| formula | system | theory | remark | segregation energy ΔE_seg from a bulk Si substitutional site (negative if bound) [eV] |
|---|---|---|---|---|
| As substituting for Si at the Σ5 (310)[001] symmetric tilt grain boundary in diamond-cubic Si | substituting for Si 3.6 Å from the boundary plane, charge 0, one solute atom per 0.94 nm² | r²SCAN | not checked against measurements; a carrier is delocalized, so it depends on the cell's size | -0.04 |